Simulation summary

Q: What does PBE+rVV10L give for Pb2LaNbO6 (Fm-3m)?
A: The electron band mass is 0.28 mₑ.

Task: estimate the GGA-PBE result for LiBiI4 (Imma) (+0.5% biaxial strain in the (001) plane).
Answer: electron band mass 0.40 mₑ

Task: estimate the GFN1-xTB (tight binding) result for orthorhombic AlB5N6 (No. 38) (remark: doubtful: it relaxed to a cell whose proportions differ from the given one's by over 8%).
Answer: electron band mass 1.12 mₑ

Task: estimate the rSCAN result for monoclinic KO3Cl.
Answer: electron band mass 1.81 mₑ